Crystal	Symmetry	Case	Method	Remark	top zone-centre optical mode [cm-1]
rhombohedral HgGeSb$_2$	R$\bar{3}$m	fixed InGeSb$_2$ cell	DFT-PBEsol	without LO-TO splitting	130
tetragonal Mg$_3$BN$_3$	P4/mmm	uniaxial [001] strain of -1%	DFT-PBEsol	without LO-TO splitting	1752
In4SbPBi2	I-4	+3% biaxial strain in the (001) plane	MACE-MPA-0 (machine-learned potential)	without LO-TO splitting	262
orthorhombic Au$_5$Al	Cmmm	-	HSE12s	without LO-TO splitting	180
chalcopyrite CuBSe$_2$	-	-	DFT (r2SCAN)	without LO-TO splitting	579
Ag2CuAsSe4	I-4	-	PET-MAD-S 1.6 (machine-learned potential)	without LO-TO splitting	235
orthorhombic Zr$_4$PdZn	Cmmm	-	SevenNet-l3i5 (machine-learned potential)	without LO-TO splitting	166
rhombohedral GeAs$_2$Te$_4$	R$\bar{3}$m	uniaxial [1$\bar{1}$00] strain of -2.4%	rVV10	without LO-TO splitting	183
rhombohedral NaRhSe$_2$	R$\bar{3}$m	fixed NaRhS$_2$ cell	DFT (LDA)	without LO-TO splitting	288
V2Sn	I4/mmm	at 6 GPa	DFT (r2SCAN)	without LO-TO splitting	286
orthorhombic Ca$_2$MnO$_3$	Immm	-	CHGNet 0.3.0 (machine-learned potential)	without LO-TO splitting	593
trigonal ordered In$_{0.5}$Al$_{0.5}$P$_{0.25}$Sb$_{0.75}$	P3m1	fixed In$_2$Ga$_2$PSb$_3$ cell	DFT (r2SCAN)	without LO-TO splitting	413